The (11-20) surface of Sr2RhZn [R3m] (6.5 Å film) was studied in DFT-PBEsol (remark: doubtful), where its electronic DOS in a window of about ±0.2 eV centered on the Fermi energy equals 0.600 states/eV per atom.
The (0001) surface of Sc2Ni6Si [P-3m1] (21.2 Å film) was studied in SG4, where its electronic DOS in a window of about ±0.2 eV centered on the Fermi energy equals 0.510 states/eV per atom.
The (100) surface of monoclinic AgIn [P21/m] (slab thickness = 13.0 Å) was studied in HISS, where its electronic DOS in a window of about ±0.2 eV centered on the Fermi energy equals 0.272 states/eV per atom.
Within optB88-vdW, the (110) surface of cubic CuGaNiRh [F-43m] (slab thickness = 6.1 Å) is found to have an electronic DOS in a window of about ±0.2 eV centered on the Fermi energy of 0.920 states/eV per atom.
Within DFT-r2SCAN, the (100) surface of tetragonal CaIn2Pd4 [P42/mnm] (slab thickness = 7.8 Å) (remark: doubtful) is found to have an electronic DOS in a window of about ±0.2 eV centered on the Fermi energy of 0.464 states/eV per atom.
The (001) surface of tetragonal Ni4P2Zr [P42/mnm] (slab thickness = 5.3 Å) was studied in DFT-PBEsol, where its electronic DOS in a window of about ±0.2 eV centered on the Fermi energy equals 0.827 states/eV per atom.
A thin (11-20)-oriented layer of Al2CaPt (about 9 Å thick, orientation given in the ordered crystal's axes, with indium in place of the outermost aluminum) was studied in WC, where its electronic DOS in a window of about ±0.2 eV centered on the Fermi energy equals 0.533 states/eV per atom.
A thin (110)-oriented layer of MoO2 (film thickness ~10 Å) was studied in DFT-HSE06, where its electronic DOS in a window of about ±0.2 eV centered on the Fermi energy equals 0.311 states/eV per atom.
trigonal Cu2Ni [P-3m1] was studied in HSE12s, where its electronic DOS in a window of about ±0.2 eV centered on the Fermi energy equals 0.396 states/eV per atom and its average vF equals 7.172 10⁵ m/s.
hexagonal CoFe2Mn [P-6m2] was studied in DFT-PBEsol, where its electronic DOS in a window of about ±0.2 eV centered on the Fermi energy equals 1.294 states/eV per atom, its average vF equals 2.740 10⁵ m/s, its degree of spin polarisation around EF equals 6.56 %, its G_VRH equals 170.0 GPa, its VRH Young's modulus equals 409.6 GPa and its elastic stiffness coefficient c11 equals 486.9 GPa.
The (10-10) surface of hexagonal PtSiZr [P63mc] (slab thickness = 10.9 Å) was studied in DFT-PBEsol (remark: doubtful: the cells may differ in a second way, such as a distortion that only some of them made, so their differences needn't come from the stated change), where its electronic DOS in a window of about ±0.2 eV centered on the Fermi energy equals 0.773 states/eV per atom.
Within DFT-r2SCAN, the (001) surface of orthorhombic InNbTi2 [Cmcm] (slab thickness = 9.4 Å) is found to have an electronic DOS in a window of about ±0.2 eV centered on the Fermi energy of 1.250 states/eV per atom.
The (010) surface of orthorhombic CuSc3 [Immm] (slab thickness = 4.8 Å) was studied in HISS, where its electronic DOS in a window of about ±0.2 eV centered on the Fermi energy equals 1.269 states/eV per atom.
Within DFT-r2SCAN, the (110) surface of tetragonal TiZnZr4 [P4/mmm] (slab thickness = 6.5 Å) is found to have an electronic DOS in a window of about ±0.2 eV centered on the Fermi energy of 1.293 states/eV per atom.
trigonal Bi2O6Zn [P-31m] was studied in DFT-PBEsol, where its electronic DOS in a window of about ±0.2 eV centered on the Fermi energy equals 0.361 states/eV per atom.
Within vdW-DF-cx, the (11-20) surface of Rh2Co3Ni [P3m1] (7.7 Å film) is found to have an electronic DOS in a window of about ±0.2 eV centered on the Fermi energy of 1.513 states/eV per atom, a degree of spin polarisation around EF of -34.80 % and a largest on-site spin moment of 1.901 μB.